compound, space group, method, volume [Å^3/atom]
AsSc3SeTe5, "Cm, monoclinic", PBE+D3(BJ), 24
WSTe, "P-6m2, hexagonal", rVV10, 22